rearrangement cyclo[C(CH₃)N(CH₃)SiHN(CH₃)]* → SiHN(C(CH₃)(NCH₃))(CH₃)* on Co (0001) by optB88-vdW//rev-vdW-DF2 (remark: the same calculation in rev-vdW-DF2 missed its lab check; DFT didn't follow the whole path) → activation barrier relative to the adsorbed reactant 0.27 eV
wurtzite AlN (P63mc), Ca on Al's site, charge +1, spin 1, about Cs symmetry by HSE06 hybrid DFT → net unpaired spin on all aluminum atoms combined -0.01 electrons, net unpaired spin on all calcium atoms combined 0.10 electrons, net unpaired spin on all nitrogen atoms combined 1.91 electrons
AlCp adsorbed on Al/Cu-terminated θ-CuAl2(101) by optB88-vdW//rev-vdW-DF2 (remark: the same calculation in rev-vdW-DF2 missed its lab check) → formation energy (against AlCp(g)) -1.56 eV, formation energy E_f with respect to solid aluminum and gaseous CH₄ and H₂ 5.02 eV
a Ga vacancy near the interface of HfO2 on GaN(0001), 3.5 Å into the GaN from interface 1, the Ga face, (0001), of GaN against HfO2, at a site bonded to 4 N by HSE06 hybrid DFT (remark: one site in one model; the defect moves or rebonds away from this site; includes a wider rearrangement of the stack; this method missed its lab check) → ET,vert(+3→+2) − EV(GaN) 2.40 eV, relaxation energy after the vertical transition from charge +3 to +2 1.08 eV, ET,vert(+2→+3) − EV(GaN) 0.29 eV, relaxation energy after the vertical transition from charge +2 to +3 1.03 eV, ΔQ between the relaxed geometries of charge states +3 and +2 2.9 amu^½ Å
NH₂/NH-terminated β-Si₃N₄(0001) (6.0 and 6.0 nm⁻², respectively), reaction Ga-N-H* + Ti(NMe2)4 → Ga-N-Ti(NMe2)3* + HNMe2 (next cycle's ligand exchange; following N-H* + GaMe3 → N-GaMe2* + CH4 and then N-GaMe2* + NH3 → N-GaMe(NH2)* + CH4 and then N-GaMe(NH2)* + NH3 → N-Ga(NH2)2* + CH4; the grafted Ga is bonded to one N and one NH2 of the surface), computational cell spanning 1.50 nm^2 by r2SCAN+rVV10 → energy of the slab's highest occupied state with respect to vacuum after reaction and desorption of any gaseous byproduct -4.51 eV, lowest unoccupied energy level of the product slab with respect to vacuum, without any gaseous by-product -1.36 eV, outward dipole of the supercell after the reaction and removal of any gaseous by-product, minus that of the pre-reaction surface -0.51 e Å
wet-chemical Ge-Si bond oxidation in SiGe (GeH₃-SiH₃ cluster) by aqueous H₂O₂ containing HCl, extra explicit H2O: 3, etchant: 1 M and preassociated, oxidation: single-step by LC-ωPBE-D3(BJ)/SMD//B3LYP-D4 (remark: this method missed its lab check; ωB97M-V's barriers for Ge and SiGe are far above those from measured etch rates) → ΔG‡(25 °C, largest rise from reactants or any earlier minimum) 152.9 kJ mol⁻¹, log10(k_Eyring/s⁻¹) per bond at 25 °C with 1 mol/L pre-associated etchant -14.0
α-cristobalite SiO₂(101) surface with 4.9 single silanol groups/nm², reaction O-AlMe2* + iPrOH → O-AlMe(OiPr)* + CH4 (co-reactant's ligand exchange; following O-H* + AlMe3 → O-AlMe2* + CH4; the grafted Al is bonded to one O and one OH of the surface), computational cell spanning 1.63 nm^2 by r2SCAN+rVV10 → transition-state ν_imag (lower bound) 1136 cm^-1
Nb2N (P-31m), Bi migration by the vacancy mechanism, on Nb's site, paired with a vacancy of Nb, rich limits set by the pure elements or spontaneous vacancies, ignoring other compounds by optB86b-vdW on r2SCAN geometries (remark: the same calculation in r2SCAN missed its lab check; diffusion in real samples may be far faster) → activation energy of diffusion with equilibrium vacancies, Nb-rich 5.59 eV, activation energy of diffusion with equilibrium vacancies, N-rich 4.01 eV
amorphous In-Ga-O with In:Ga = 1:2, O atom (bonded to 1 In and 2 Ga at 1.90 to 2.18 Å), quenched structure 7, no defects by r2SCAN with semicore states (remark: such values missed their lab check; a learned potential made the glass) → ¹⁷O quadrupolar coupling constant C_Q -3.66 MHz
substitutional tungsten (W_Zn) with additional hydrogen near the a-Al₂O₃/a-InGaZn₄O₇ heterointerface, a-InGaZn₄O₇ side of interface 1, d = 2.7 Å by HISS (remark: one site in one model; includes a wider rearrangement of the stack; an unsure charge correction; not checked against measurements) → energy gain on capture of a free H atom (positive if bound), Fermi level at the a-InGaZn₄O₇ valence band maximum 5.71 eV, dissociation energy for release of a free H atom, EF at midgap of a-InGaZn₄O₇ 4.01 eV, energy required to remove the H atom to a free atom, with the Fermi level at the CBM of amorphous InGaZn₄O₇ 2.31 eV
reaction Ru(Me-amd)2(CO)2* → Ru(Me-amd)2(CO)* + CO* on Ru(10-15) precovered with 1.8 Me-amd per nm², 1.69 nm² cell, Me-amd: N,N'-dimethylacetamidinate by harmonic transition-state theory on optB88-vdW//rev-vdW-DF2 (remark: the same calculation in rev-vdW-DF2 missed its lab check on clean surfaces' barriers; any barrier to entering the layer is left out; may be too fast, as any rise to the separated fragments isn't counted) → log10 of the unblocked reaction probability per gas-surface encounter at 300 °C (no blocking by the layer) 0.0
bixbyite In₂O₃ (Ia3̄), Ti–C defect pair (Ti_{In}–C_{O}), +1 charge state, on the indium site with 6 oxygen neighbors between 2.13 and 2.23 Å by r2SCAN meta-GGA (remark: such values missed their lab check) → initial-state chemical shift of the oxygen 1s binding energy for one atom 1.5 Å from the centre of the defect, referenced to the perfect lattice 1.60 eV, initial-state chemical shift of the oxygen 1s binding energy for one atom 2.3 Å from the centre of the defect, referenced to the perfect lattice 0.77 eV, initial-state chemical shift of the oxygen 1s binding energy for one atom 2.4 Å from the centre of the defect, referenced to the perfect lattice 0.46 eV, initial-state chemical shift of the oxygen 1s binding energy for one atom 2.5 Å from the centre of the defect, referenced to the perfect lattice 0.44 eV, initial-state chemical shift of the oxygen 1s binding energy for one atom 2.9 Å from the centre of the defect, referenced to the perfect lattice 0.59 eV, initial-state chemical shift of the oxygen 1s binding energy for one atom 3.7 Å from the centre of the defect, referenced to the perfect lattice 0.43 eV
Al_Si near the Si₃N₄/Al₀.₂₅Ga₀.₇₅N polar-face interfaces, 0.8 Å into the amorphous Si3N4 from interface 2, the N face, (000-1), of Al0.25Ga0.75N against Si3N4, at a site bonded to 4 N, Fermi level at the VBM of Al0.25Ga0.75N, against fcc Al and Si by HISS (remark: one site in one model; a hybrid's energy for a metal is a doubtful reference; not checked against measurements) → formation energy of the 0 charge state 1.40 eV, formation energy of the -1 charge state 2.84 eV
MgO (Fm3̄m), Ti–Sc defect pair (Ti_{Mg}–Sc_{Mg}), charge +1, spin 1, about C2v symmetry, nucleus: Sc with 6 O at 2.10 to 2.13 Å, part of the defect, 2.88 Å from the atom with the most spin by HSE06 hybrid DFT → Voronoi spin population of the atom 0.125 electrons, s-projected spin magnetization within the atom's PAW sphere 0.001 electrons, p-orbital spin population in the atom's PAW sphere 0.003 electrons, Nd↑ − Nd↓ in the atom's PAW sphere 0.118 electrons
amorphous Ga-Zn-O with Ga:Zn = 2:1, O atom (of a hydroxyl; neighbours Ga at 1.89 Å (which has 4 O), Ga at 2.14 Å (5 O); H at 0.979 Å; 0.98 Å from the defect) at interstitial H (charge +1; as a hydroxyl; nearest metals Ga at 2.3 Å, Ga at 2.6 Å, Ga at 2.7 Å, Ga at 3.1 Å and Ga at 3.3 Å), broadening of 1 eV, energy axis shifted so the ZnO peak matches experiment by LAK with a full core hole on r2SCAN geometries (remark: such values missed their lab check; a learned potential made the glass; includes a lasting rearrangement of the glass) → rising-edge energy at 0.25 Mb in the O K-edge absorption spectrum 533.71 eV, center of mass of the O K-edge XAS spectrum between 528 and 548 eV 539.31 eV, O K-edge NEXAFS peak position (1st of 2) 536.0 eV, E_peak (O K-edge XAS, 2nd of 2 peaks) 539.5 eV
bare Ni(111), ordered monolayer of the phosphonic acid C2H7O3P (R-PO(OH)2 → RPO3H* + ½ H2, R = ethyl), 3.85 molecules per nm², 1 per cell by rev-vdW-DF2 → mean molecule–substrate bond count 2 per molecule, average O(molecule)–Ni(surface) bond distance 1.97 Å
wurtzite GaN, vacancy–Ge defect pair (Vac_{N}–Ge_{Ga}), charge +1, spin 1/2, about C3v symmetry, nucleus: Ga with 4 N at 1.94 to 1.97 Å, 3.23 Å from the atom with the most spin, mean of 3 alike by PBEsol on HSE06 geometries → ⁶⁹Ga quadrupole coupling constant 11.0 MHz, Voronoi spin population of the atom 0.009 electrons
electron-induced heterolytic dissociation NbCl₅(PH₃) → NbCl₅⁻ + PH₃⁺ in the gas phase by CCSD(T)//ωB97X-D3(BJ) (remark: not checked against measurements) → thermochemical threshold Eth(0 K) 7.17 eV
bare CoSi2(111), ending in a Si-Co-Si trilayer, ordered monolayer of the thiol C12H26S (R-SH → RS* + ½ H2, R = dodecyl), molecular coverage 5.47 nm⁻², 2 per periodic cell by BEEF-vdW on rev-vdW-DF2 geometries (remark: not checked against measurements) → reaction energy per molecule relative to the uncoated surface and gas-phase molecules (negative = favorable) -0.43 eV, work function of the bare surface 5.36 eV
4-layer GaS with AbbA BccB CbbC BccB stacking, anion positions in capital letters, lowest atomic plane first by r2SCAN+rVV10 (remark: not checked against measurements) → calculated band gap 2.07 eV
the gas-phase dissociation Ti(MeCp)H3⁻ → TiH3 + MeCp⁻ by ωB97M-V//ωB97X-D3(BJ) (remark: not checked against measurements; unsure, as CCSD(T) disagrees) → 0 K dissociation energy 3.39 eV
Si(110) covered with hydrogen except at the reacting site, band of the Si-H stretch of SiH bonded to Ge and two Si (one mode per cell) beside the reacting site before the step GeH4(g) → GeH3* + H* (at two bonded surface atoms (bare Ge and bare Ge)), slab model with a cell area of 1.3 nm² by rev-vdW-DF2 → mean bond length ⟨r⟩ of the stretching bonds 1.511 Å
hydroxylated (0001)-oriented α-Al₂O₃ slab with 5.1 singly coordinated and 5.1 bridging OH groups per nm², N atom (in C2H8N, which has no bond to the surface; bonded to 2 H and 2 C; donating 2 H bonds to O) of reacted HNMe2 (turned into C2H8N (with H from the slab, with no bond to the surface)), areal coverage of 0.73 per square nanometer by HSE06 ΔSCF on r2SCAN+rVV10 geometries (remark: other products may be lower) → N 1s core-level binding energy (CLBE, from the surface's pre-adsorption vacuum level, aligned to one measured peak) 407.63 eV
water-induced Si–Si bond scission in the SiH₂(SiH₃)-SiH₃ cluster model of silicon in aqueous solution, direct pathway with no adduct intermediate, in pure water, 4 extra water molecules treated explicitly by LC-ωPBE-D3(BJ)/SMD//B3LYP-D4 (remark: this method missed its lab check; the change with temperature is unreliable) → log10 of the per-bond transition state theory rate in s⁻¹ at 80 °C in pure H2O -8.6, log10 of the per-bond transition state theory rate in s⁻¹ at 160 °C in pure H2O -6.2
BH₃ on Ir(111) precovered with C5HF6O2 (hfac) at 1.9 per nm², 1.61 nm² cell, hfac: hexafluoroacetylacetonate by rev-vdW-DF2 → minimum bond length from adsorbed-species boron to surface iridium 2.12 Å, minimum bond length from adsorbed-species hydrogen to surface iridium 1.81 Å, B-H bond length of the adsorbed species 1.34 Å
amorphous In-Ga-Zn oxide (In:Ga:Zn = 2:1:3), O atom (neighbours Ga at 1.82 Å (which has 4 O), Zn at 1.90 Å (4 O), In at 2.21 Å (6 O), In at 2.63 Å (6 O)), defect-free, quenched sample 3 by LAK ΔSCF on r2SCAN geometries (remark: not checked against measurements; a learned potential made the glass) → O 1s binding energy relative to the average for oxygen in the defect-free film 0.26 eV
Si–N bond-breaking reaction between HF and Si(OH)₃-NH₂ (silicon nitride in the cluster approximation) under aqueous conditions, microsolvated by 2 extra waters, 1 mol/L etchant, associative route by PBE0-D3(BJ)/SMD//B3LYP-D4 (remark: this method missed its lab check; the change with temperature is unreliable; ωB97M-V's Si-N barriers are far below those from measured etch rates) → common logarithm of the transition-state theory (TST) rate per bond per second in 1 molar etchant at 80 °C 8.6
α-Ge, P–B defect pair (P_{Ge}–B_{Ge}), at the measured lattice, charge 0, C3v symmetry, local vibrational mode: the 4th highest of 4 by r2SCAN meta-GGA → ¹¹B→¹⁰B isotope shift of the harmonic frequency for the defect's B atom 0.6 cm^-1
single Cs atom on freestanding 1T-ZrS₂ monolayer with one S vacancy in the top S layer, adsorption site on approach from below by r2SCAN+rVV10 (remark: the spin state depends on the k-mesh) → m_Hirshfeld(Cs) 0.00 μ_B, net spin moment 1 μ_B
ordered In₀.₂₅Al₀.₇₅As (P4̄3m), Ru substitutional on In, ordered alloy by r2SCAN with HSE06 band edges (remark: such peaks were too low in GaN) → peak photon energy emitted if electron capture by the +1 charge state is radiative 1.03 eV
low-density a-InGaZnO₄ (ρ = 5.53 g/cm³), O atom (bonded to 2 In and 2 Zn; 2.74 Å from the defect) at an O vacancy holding one H (charge -1; as H on metal; the missing O was bonded to 3 In and 1 Zn; nearest metals Zn at 2.1 Å, In at 2.3 Å, In at 2.5 Å, In at 2.5 Å and In at 2.8 Å) by r2SCAN meta-GGA (remark: such values missed their lab check; a learned potential made the glass; it may ionize in a larger cell; metals trap two of the electrons, and in HSE06 such forms are almost never as stable as charge +1; the sign means little, as η is near 1) → ¹⁷O quadrupolar coupling constant C_Q 1.22 MHz, EFG asymmetry parameter η 0.94
HCl adsorbed on Si-terminated TaSi2(10-12) precovered with 5.9 Si per nm², 1.53 nm² cell by r2SCAN+rVV10//rev-vdW-DF2 (remark: the same calculation in rev-vdW-DF2 missed its lab check on clean surfaces; the search may have missed a lower arrangement of the layer) → energy of adsorption (negative = exothermic) -0.28 eV, adsorption energy difference from the bare surface (positive if weaker) -0.04 eV